DFT results

La2Au4ZnSi3 in P-4m2 was studied in HSE06, where its calculated band gap equals 0.00 eV. MgHf5Zn6 in Immm was studied in r²SCAN, where its reflectance at a wavelength of 450 nm equals 54 %, its reflectance at a wavelength of 550 nm equals 55 %, its reflectance at a wavelength of 633 nm equals 54 % and its reflectance at a wavelength of 650 nm equals 54 %. K3NaBe2F8 in P-3m1 was studied in r²SCAN, where its magnitude of e²qQ/h at the Be site equals 0.284 MHz and its highest-frequency Be NQR line equals 0.142 MHz. Sc4RhIn12 in Im-3m was studied in r²SCAN, where its DOS(E_F) equals 0.34 per eV per atom.